According to r2SCAN, one argon atom introduced into the amorphous Ti35Al15N50 structure (in one cell, at the highest saddle of the easiest endless path, with nearby atoms Ti 2.32, N 2.44, Al 2.51, N 2.52, N 2.57, Ti 2.59, Al 2.61 Å away, without zero-point energy) (remark: not checked against measurements; a site's energy may be too low, if the glass itself settled; a cell of the glass isn't fully settled; the settled glass's own saddles weren't calculated, which makes the barrier unsure; a most stable site has a host atom moved to another place, and a lower one may have been missed; an unconverged hop may be higher; for H in metallic glasses such barriers are mostly above the measured ones; a learned potential made the glass) has an activation energy of the diffusion coefficient of 5.67 eV. According to r2SCAN, one fluorine atom introduced into the amorphous Ti42C17N41 structure (single cell, highest saddle point on the lowest-barrier percolation path, Ti neighbors at 1.99, 2.03 and 2.50 Å, no ZPE correction) (remark: not checked against measurements; a site's energy may be too low, if the glass itself settled; a cell of the glass isn't fully settled; the settled glass's own saddles weren't calculated, which makes the barrier unsure; a most stable site has a host atom moved to another place, and a lower one may have been missed; for H in metallic glasses such barriers are mostly above the measured ones; a learned potential made the glass) has an activation energy of the diffusion coefficient of 2.94 eV. According to RPBE on rescaled r2SCAN geometries, an extra Cl atom in amorphous Ta50Si20N30 (mean over cells, without zero-point energy) (remark: not checked against measurements; a site's energy may be too low, if the glass itself settled; a most stable site has a host atom moved to another place, and a lower one may have been missed; a lower path may have been missed; the glass itself settled at a site, which makes this unsure; the chain of hops may not join up in DFT; for H in metallic glasses such barriers are mostly above the measured ones; a learned potential made the glass) has an activation energy of the diffusion coefficient of 3.64 eV. According to r2SCAN, one chlorine atom introduced into the amorphous Ta4N structure (averaged over supercells, no ZPE correction) (remark: not checked against measurements; a most stable site has a host atom moved to another place, and a lower one may have been missed; for H in metallic glasses such barriers are mostly above the measured ones; a learned potential made the glass) has an activation energy of the diffusion coefficient of 2.99 eV. At the r2SCAN level, an extra C atom in amorphous W64B20N16 (in one cell, at the highest saddle of the easiest endless path, with nearby atoms B 1.68, W 2.02, W 2.08, W 2.22, W 2.35 Å away, without zero-point energy) (remark: not checked against measurements; a site's energy may be too low, if the glass itself settled; a most stable site has a host atom moved to another place, and a lower one may have been missed; for H in metallic glasses such barriers are mostly above the measured ones; a learned potential made the glass) shows an activation energy of the diffusion coefficient of 2.97 eV. At the PBEsol on rescaled r2SCAN geometries level, one argon atom introduced into the amorphous Ru50Ta50 structure (in one cell, at the highest saddle of the easiest endless path, with nearby atoms Ru 2.32, Ta 2.34, Ru 2.39, Ta 2.70 Å away, without zero-point energy) (remark: not checked against measurements; a most stable site has a host atom moved to another place, and a lower one may have been missed; for H in metallic glasses such barriers are mostly above the measured ones; a learned potential made the glass) shows an activation energy of the diffusion coefficient of 2.45 eV. According to PBEsol on rescaled r2SCAN geometries, one oxygen atom introduced into the amorphous Hf41Si11N48 structure (single supercell, highest saddle of the minimax percolating path, d(Si) = 1.90 Å, d(Hf) = 2.02, 2.15 Å, ZPE-uncorrected) (remark: not checked against measurements; the glass itself settled at a saddle, which makes this unsure; a most stable site has a host atom moved to another place, and a lower one may have been missed; for H in metallic glasses such barriers are mostly above the measured ones; a learned potential made the glass) has an activation energy of the diffusion coefficient of 2.95 eV. At the r2SCAN level, one nitrogen atom introduced into the amorphous Ta50Si20N30 structure (in one cell, at the highest saddle of the easiest endless path, with nearby atoms Si 1.70, Si 1.78, Ta 2.11, Ta 2.19 Å away, without zero-point energy) (remark: not checked against measurements; the glass itself settled at a site, which makes this unsure; exchange with the host's own atoms wasn't searched, and may be easier; for H in metallic glasses such barriers are mostly above the measured ones; a learned potential made the glass) shows an activation energy of the diffusion coefficient of 2.58 eV. At the RPBE on rescaled r2SCAN geometries level, one oxygen atom introduced into the amorphous Ta50C25N25 structure (single cell, highest saddle point on the lowest-barrier percolation path, Ta neighbors at 1.92, 2.01 and 2.09 Å, no ZPE correction) (remark: not checked against measurements; a saddle's energy may be too low, if the glass itself settled; a most stable site has a host atom moved to another place, and a lower one may have been missed; for H in metallic glasses such barriers are mostly above the measured ones; a learned potential made the glass) shows an activation energy of the diffusion coefficient of 2.80 eV. According to PBEsol on rescaled r2SCAN geometries, one boron atom introduced into the amorphous Ti42Si8N50 structure (in one cell, at the highest saddle of the easiest endless path, with nearby atoms N 1.39, Si 1.90, Si 2.14, Ti 2.15 Å away, without zero-point energy) (remark: not checked against measurements; the glass itself settled at a site, which makes this unsure; a cell of the glass isn't fully settled; the settled glass's own saddles weren't calculated, which makes the barrier unsure; for H in metallic glasses such barriers are mostly above the measured ones; a learned potential made the glass) has an activation energy of the diffusion coefficient of 3.08 eV. At the PBEsol on rescaled r2SCAN geometries level, one boron atom introduced into the amorphous WSi2 structure (one simulation cell, top saddle of the lowest-energy percolating diffusion path, with Si at 1.96 Å and W at 2.08, 2.13, 2.18 Å, ZPE neglected) (remark: not checked against measurements; the glass itself settled at a site, which makes this unsure; a site's energy may be too low, if the glass itself settled; a most stable site has a host atom moved to another place, and a lower one may have been missed; for H in metallic glasses such barriers are mostly above the measured ones; a learned potential made the glass) shows an activation energy of the diffusion coefficient of 2.42 eV. According to PBEsol on rescaled r2SCAN geometries, one sulfur atom introduced into the amorphous Ti37Al27C36 structure (in one cell, at the highest saddle of the easiest endless path, with nearby atoms Al 2.24, Al 2.25, Al 2.35, Ti 3.14, Ti 3.14, Ti 3.28 Å away, without zero-point energy) (remark: not checked against measurements; a site's energy may be too low, if the glass itself settled; a cell of the glass isn't fully settled; the settled glass's own saddles weren't calculated, which makes the barrier unsure; a most stable site has a host atom moved to another place, and a lower one may have been missed; for H in metallic glasses such barriers are mostly above the measured ones; a learned potential made the glass) has an activation energy of the diffusion coefficient of 2.51 eV. At the PBEsol on rescaled r2SCAN geometries level, one nitrogen atom introduced into the amorphous TaC structure (single cell, highest saddle point on the lowest-barrier percolation path, Ta neighbors at 1.91, 1.98 and 2.00 Å, no ZPE correction) (remark: not checked against measurements; the glass itself settled at a site, which makes this unsure; a cell of the glass isn't fully settled; the settled glass's own saddles weren't calculated, which makes the barrier unsure; a most stable site has a host atom moved to another place, and a lower one may have been missed; the chain of hops may not join up in DFT; for H in metallic glasses such barriers are mostly above the measured ones; a learned potential made the glass) shows an activation energy of the diffusion coefficient of 4.46 eV. According to PBEsol on rescaled r2SCAN geometries, one nitrogen atom introduced into the amorphous Ta50N32O18 structure (averaged over supercells, no ZPE correction) (remark: not checked against measurements; a site's energy may be too low, if the glass itself settled; a most stable site has a host atom moved to another place, and a lower one may have been missed; a cell of the glass isn't fully settled; the settled glass's own saddles weren't calculated, which makes the barrier unsure; an unconverged hop may be higher; exchange with the host's own atoms wasn't searched, and may be easier; for H in metallic glasses such barriers are mostly above the measured ones; a learned potential made the glass) has an activation energy of the diffusion coefficient of 2.47 eV. According to PBEsol on rescaled r2SCAN geometries, one carbon atom introduced into the amorphous Ta4N structure (in one cell, at the highest saddle of the easiest endless path, with nearby atoms Ta 2.03, Ta 2.04, Ta 2.25, Ta 2.26, Ta 2.28 Å away, without zero-point energy) (remark: not checked against measurements; the glass itself settled at a site, which makes this unsure; for H in metallic glasses such barriers are mostly above the measured ones; a learned potential made the glass) has an activation energy of the diffusion coefficient of 2.38 eV. According to RPBE on rescaled r2SCAN geometries, one boron atom introduced into the amorphous W2N structure (in a single cell, highest saddle point of the easiest unbounded migration path, W neighbours at 1.99, 2.09, 2.16, 2.21 Å, ZPE-uncorrected) (remark: not checked against measurements; the glass itself settled at a site, which makes this unsure; a most stable site has a host atom moved to another place, and a lower one may have been missed; for H in metallic glasses such barriers are mostly above the measured ones; a learned potential made the glass) has an activation energy of the diffusion coefficient of 3.17 eV. At the PBEsol on rescaled r2SCAN geometries level, one sulfur atom introduced into the amorphous Ti42Si8N50 structure (averaged over supercells, no ZPE correction) (remark: not checked against measurements; the glass itself settled at a site, which makes this unsure; a most stable site has a host atom moved to another place, and a lower one may have been missed; a cell of the glass isn't fully settled; the settled glass's own saddles weren't calculated, which makes the barrier unsure; a site's energy may be too low, if the glass itself settled; for H in metallic glasses such barriers are mostly above the measured ones; a learned potential made the glass) shows an activation energy of the diffusion coefficient of 3.73 eV.